PdPtP in Pnma
functional: r2SCAN
interband imaginary permittivity ε″ at 0.5 eV: 101
interband imaginary permittivity ε″ at 0.75 eV: 52
interband imaginary permittivity ε″ at 1 eV: 32
interband imaginary permittivity ε″ at 1.25 eV: 28
interband imaginary permittivity ε″ at 1.5 eV: 29
interband imaginary permittivity ε″ at 2 eV: 20

hexagonal intermetallic Sc₃AgGa₅ in P6̄2m
functional: r2SCAN
interband imaginary permittivity ε″ at 0.5 eV: 23
interband imaginary permittivity ε″ at 0.75 eV: 26
interband imaginary permittivity ε″ at 1 eV: 24
interband imaginary permittivity ε″ at 1.25 eV: 23
interband imaginary permittivity ε″ at 1.5 eV: 28
interband imaginary permittivity ε″ at 2 eV: 29

tetragonal ytterbium chromium manganese phosphide YbCrMnP₂ in I4̄m2
functional: r2SCAN
interband imaginary permittivity ε″ at 3 eV: 14
interband imaginary permittivity ε″ at 5 eV: 8.3

tetragonal intermetallic Sr₂PdPt₄Sn₃ in P4̄m2
functional: r2SCAN
interband imaginary permittivity ε″ at 3 eV: 7.8
interband imaginary permittivity ε″ at 5 eV: 5.9

orthorhombic intermetallic Ta₁₄NbSn in Cmmm
functional: r2SCAN
interband imaginary permittivity ε″ at 3 eV: 15
interband imaginary permittivity ε″ at 5 eV: 15

tetragonal Pa₂Rb₃H₂O₅ in I4/mmm
functional: r2SCAN
interband imaginary permittivity ε″ at 0.5 eV: 0.00
interband imaginary permittivity ε″ at 0.75 eV: 0.05
interband imaginary permittivity ε″ at 1 eV: 0.09
interband imaginary permittivity ε″ at 1.25 eV: 0.09
interband imaginary permittivity ε″ at 1.5 eV: 0.05
interband imaginary permittivity ε″ at 2 eV: 0.02

TiCoNiGa in F-43m
functional: r2SCAN
interband imaginary permittivity ε″ at 0.5 eV: 11
interband imaginary permittivity ε″ at 0.75 eV: 9.3
interband imaginary permittivity ε″ at 1 eV: 14
interband imaginary permittivity ε″ at 1.25 eV: 16
interband imaginary permittivity ε″ at 1.5 eV: 17
interband imaginary permittivity ε″ at 2 eV: 32

tetragonal radium silver oxide RaAgO₂ in P4/mmm
functional: r2SCAN
interband imaginary permittivity ε″ at 0.5 eV: 0.00
interband imaginary permittivity ε″ at 0.75 eV: 0.16
interband imaginary permittivity ε″ at 1 eV: 0.70
interband imaginary permittivity ε″ at 1.25 eV: 0.96
interband imaginary permittivity ε″ at 1.5 eV: 1.1
interband imaginary permittivity ε″ at 2 eV: 0.92

hexagonal intermetallic La₂Pd₃Ag₆ in P6̄2m
functional: r2SCAN
interband imaginary permittivity ε″ at 3 eV: 11
interband imaginary permittivity ε″ at 5 eV: 5.5

tetragonal intermetallic Zr₄Zn₃ in I4/mmm
functional: r2SCAN
interband imaginary permittivity ε″ at 0.5 eV: 58
interband imaginary permittivity ε″ at 0.75 eV: 46
interband imaginary permittivity ε″ at 1 eV: 39
interband imaginary permittivity ε″ at 1.25 eV: 34
interband imaginary permittivity ε″ at 1.5 eV: 28
interband imaginary permittivity ε″ at 2 eV: 24

rhombohedral Y₂CSb in R3̄m
functional: r2SCAN
interband imaginary permittivity ε″ at 3 eV: 6.8
interband imaginary permittivity ε″ at 5 eV: 9.9

Heusler InCu₂Sc in Fm3̄m
functional: r2SCAN
interband imaginary permittivity ε″ at 3 eV: 11
interband imaginary permittivity ε″ at 5 eV: 10

orthorhombic scandium cobalt germanide ScCoGe₃ in Cmmm
functional: r2SCAN
interband imaginary permittivity ε″ at 0.5 eV: 43
interband imaginary permittivity ε″ at 0.75 eV: 19
interband imaginary permittivity ε″ at 1 eV: 14
interband imaginary permittivity ε″ at 1.25 eV: 12
interband imaginary permittivity ε″ at 1.5 eV: 13
interband imaginary permittivity ε″ at 2 eV: 20

AsTe in P-3m1
functional: r²SCAN+rVV10
interband imaginary permittivity ε″ at 3 eV: 12
interband imaginary permittivity ε″ at 5 eV: 2.7

orthorhombic ZnFrSbTe₃ in Cmcm
functional: r²SCAN+rVV10
interband imaginary permittivity ε″ at 3 eV: 12
interband imaginary permittivity ε″ at 5 eV: 5.8

tetragonal silver aluminum antimonide Ag₆AlSb in P4/mmm
functional: r2SCAN
interband imaginary permittivity ε″ at 0.5 eV: 110
interband imaginary permittivity ε″ at 0.75 eV: 62
interband imaginary permittivity ε″ at 1 eV: 45
interband imaginary permittivity ε″ at 1.25 eV: 22
interband imaginary permittivity ε″ at 1.5 eV: 18
interband imaginary permittivity ε″ at 2 eV: 11